Compound, Case, Theory, Remark, Result
an isolated pair of neutral As and Cd atoms, "lowest electronic state found, the interaction energy over the bare nuclei's repulsion", scalar-relativistic r²SCAN, not checked against measurements, screening function at r = 1.3 Å 0.00258; screening function at r = 1.4 Å 0.00180; screening function at r = 1.5 Å 0.00125; screening function at r = 1.6 Å 0.000863; screening function at r = 1.8 Å 0.000387; screening function at r = 2 Å 0.000150
two-atom system of uncharged Ne and K in free space, "screened-to-unscreened ratio of the internuclear potential, for the lowest state found", scalar-relativistic r²SCAN, not checked against measurements, screening function at r = 1.5 Å 0.00453; screening function at r = 1.6 Å 0.00324; screening function at r = 1.8 Å 0.00160; screening function at r = 2 Å 0.000774; screening function at r = 2.2 Å 0.000374; screening function at r = 2.4 Å 0.000189
two-atom system of uncharged Ni and Os in free space, "screened-to-unscreened ratio of the internuclear potential, for the lowest state found", scalar-relativistic r²SCAN, "not checked against measurements; lacks spin-orbit coupling, which matters here", screening function at r = 1 Å 0.00458; screening function at r = 1.1 Å 0.00300; screening function at r = 1.2 Å 0.00194; screening function at r = 1.3 Å 0.00123; screening function at r = 1.4 Å 0.000762; screening function at r = 1.5 Å 0.000430
an isolated pair of neutral Mg and Co atoms, "lowest electronic state found, the interaction energy over the bare nuclei's repulsion", scalar-relativistic r²SCAN, not checked against measurements; r2SCAN's free Co atom has a configuration that isn't the lowest in CCSD(T), screening function at r = 0.8 Å 0.0241; screening function at r = 0.9 Å 0.0165; screening function at r = 1 Å 0.0112; screening function at r = 1.1 Å 0.00768; screening function at r = 1.2 Å 0.00538; screening function at r = 1.3 Å 0.00387
two-atom system of uncharged Lu and Os in free space, "screened-to-unscreened ratio of the internuclear potential, for the lowest state found", scalar-relativistic r²SCAN, not checked against measurements, screening function at r = 1 Å 0.00333
two-atom system of uncharged Ne and Au in free space, "screened-to-unscreened ratio of the internuclear potential, for the lowest state found", scalar-relativistic r²SCAN, not checked against measurements, screening function at r = 0.6 Å 0.0348; screening function at r = 0.7 Å 0.0237; screening function at r = 0.8 Å 0.0165; screening function at r = 0.9 Å 0.0116; screening function at r = 1 Å 0.00817; screening function at r = 1.1 Å 0.00574
two-atom system of uncharged K and Mo in free space, "screened-to-unscreened ratio of the internuclear potential, for the lowest state found", scalar-relativistic r²SCAN, not checked against measurements, screening function at r = 0.6 Å 0.0434; screening function at r = 0.7 Å 0.0309; screening function at r = 0.8 Å 0.0219; screening function at r = 0.9 Å 0.0152; screening function at r = 1 Å 0.0108; screening function at r = 1.1 Å 0.00788
two-atom system of uncharged H and Ar in free space, "screened-to-unscreened ratio of the internuclear potential, for the lowest state found", scalar-relativistic r²SCAN, not checked against measurements, screening function at r = 0.05 Å 0.719; screening function at r = 0.07 Å 0.646; screening function at r = 0.1 Å 0.553; screening function at r = 0.125 Å 0.489; screening function at r = 0.15 Å 0.436; screening function at r = 0.2 Å 0.357